| Crystal | Case | Functional | Remark | Result |
|---|---|---|---|---|
| amorphous InZnO_x (In/Zn = 2/1) | O atom (bonded to 2 In and 1 Zn at 1.86 to 2.09 Å), quenched structure 7, no defects | HSE06 on r²SCAN geometries | such values missed their lab check; a learned potential made the glass | oxygen-17 quadrupolar coupling C_Q 4.99 MHz |
| amorphous InGaO_x (In/Ga = 1/2) | O atom (neighbours Ga at 1.96 Å (which has 5 O), Ga at 1.98 Å (5 O), In at 2.23 Å (5 O), In at 2.29 Å (5 O); 3.21 Å from the defect) at interstitial H (charge -1; as H on metal; nearest metals Ga at 1.8 Å, In at 2.1 Å, In at 2.4 Å, In at 3.3 Å and Ga at 3.5 Å) | LAK on r²SCAN geometries | such values missed their lab check; a learned potential made the glass; usually not the lowest form at this charge; includes a lasting rearrangement of the glass | oxygen-17 quadrupolar coupling C_Q -1.97 MHz; asymmetry ηQ of the quadrupole coupling tensor 0.37 |
| amorphous Ga2O3 | O atom (bonded to 3 Ga at 1.86 to 1.92 Å) (the higher in coupling of 2 such), defect-free, quenched sample 6 | r²SCAN | such values missed their lab check; a learned potential made the glass | oxygen-17 quadrupolar coupling C_Q 5.98 MHz; asymmetry ηQ of the quadrupole coupling tensor 0.20 |
| non-crystalline In–Ga–Zn oxide with [In]:[Ga]:[Zn] = 1:4:1 | O atom (bonded to 3 Ga; 3.64 Å from the defect) at an O vacancy (charge +2; the missing O was bonded to 1 In, 2 Ga and 1 Zn; nearest metals Ga at 1.9 Å, Zn at 2.2 Å, In at 2.3 Å, Ga at 2.4 Å and Ga at 3.5 Å) | HSE06 on r²SCAN geometries | such values missed their lab check; a learned potential made the glass; includes a lasting rearrangement of the glass | oxygen-17 quadrupolar coupling C_Q 5.04 MHz |
| amorphous InGaZnO4 | O atom (bonded to 2 In and 2 Ga; 3.56 Å from the defect) at an O vacancy holding one H (charge -1; as H on metal; the missing O was bonded to 3 In and 1 Zn; nearest metals In at 2.1 Å, In at 2.1 Å, In at 2.4 Å, Zn at 2.4 Å and Zn at 3.0 Å) | HSE06 on r²SCAN geometries | such values missed their lab check; a learned potential made the glass; it may ionize in a larger cell; metals trap two of the electrons, and in HSE06 such forms are almost never as stable as charge +1 | oxygen-17 quadrupolar coupling C_Q 1.94 MHz |
| non-crystalline In–Ga–Zn oxide with [In]:[Ga]:[Zn] = 2:3:1 | O atom (bonded to 2 In and 2 Ga; 3.59 Å from the defect) at interstitial H (charge -1; as a hydroxyl; nearest metals Ga at 2.4 Å, Zn at 2.6 Å, In at 2.8 Å, Ga at 3.0 Å and Ga at 3.1 Å) | r²SCAN | such values missed their lab check; a learned potential made the glass; metals trap two of the electrons, and in HSE06 such forms are almost never as stable as charge +1; includes a lasting rearrangement of the glass | oxygen-17 quadrupolar coupling C_Q 3.62 MHz; asymmetry ηQ of the quadrupole coupling tensor 0.49 |
| amorphous In-Ga oxide (In:Ga = 1:5) | O atom (bonded to 1 In and 2 Ga; 3.24 Å from the defect) at interstitial H (charge +1; as a hydroxyl; nearest metals Ga at 2.3 Å, Ga at 2.5 Å, In at 2.8 Å, Ga at 2.8 Å and In at 3.3 Å) | r²SCAN | such values missed their lab check; a learned potential made the glass; includes a lasting rearrangement of the glass | oxygen-17 quadrupolar coupling C_Q 3.16 MHz; asymmetry ηQ of the quadrupole coupling tensor 0.64 |
| amorphous InZnO_x (In/Zn = 5/1) | O atom (bonded to 3 In and 1 Zn; 2.40 Å from the defect) at interstitial H (charge +1; as a hydroxyl; nearest metals Zn at 2.3 Å, Zn at 2.3 Å, In at 2.5 Å, In at 2.6 Å and In at 2.7 Å) | LAK on r²SCAN geometries | such values missed their lab check; a learned potential made the glass | oxygen-17 quadrupolar coupling C_Q 0.91 MHz |
| amorphous GaZnO_x (Ga/Zn = 1/1) | O atom (bonded to 2 Ga and 1 Zn; 3.99 Å from the defect) at interstitial H (charge -1; as a hydroxyl; nearest metals Ga at 2.5 Å, Zn at 2.6 Å, Zn at 2.8 Å, Zn at 2.8 Å and Ga at 3.1 Å) | HSE06 on r²SCAN geometries | such values missed their lab check; a learned potential made the glass; metals trap two of the electrons; includes a lasting rearrangement of the glass | oxygen-17 quadrupolar coupling C_Q 4.74 MHz |
| amorphous GaZnO_x (Ga/Zn = 1/5) | O atom (bonded to 1 Ga and 3 Zn at 1.88 to 2.01 Å), quenched structure 3, no defects | r²SCAN | such values missed their lab check; a learned potential made the glass | oxygen-17 quadrupolar coupling C_Q 1.49 MHz; asymmetry ηQ of the quadrupole coupling tensor 0.59 |
| amorphous GaZnO_x (Ga/Zn = 5/1) | O atom (bonded to 2 Ga and 1 Zn; 3.78 Å from the defect) at an O vacancy (charge 0; the missing O was bonded to 2 Ga and 1 Zn; nearest metals Ga at 1.3 Å, Zn at 1.8 Å, Ga at 2.4 Å, Ga at 2.9 Å and Zn at 3.5 Å) | LAK on r²SCAN geometries | such values missed their lab check; a learned potential made the glass | oxygen-17 quadrupolar coupling C_Q 4.81 MHz |
| amorphous InGaO_x (In/Ga = 2/1) | O atom (bonded to 4 In; 3.55 Å from the defect) at an O vacancy holding one H (charge +1; as H on metal; the missing O was bonded to 1 In and 2 Ga; nearest metals In at 1.6 Å, Ga at 1.9 Å, Ga at 3.2 Å, In at 3.2 Å and Ga at 3.3 Å) | r²SCAN | such values missed their lab check; a learned potential made the glass; includes a lasting rearrangement of the glass | oxygen-17 quadrupolar coupling C_Q 1.11 MHz; asymmetry ηQ of the quadrupole coupling tensor 0.53 |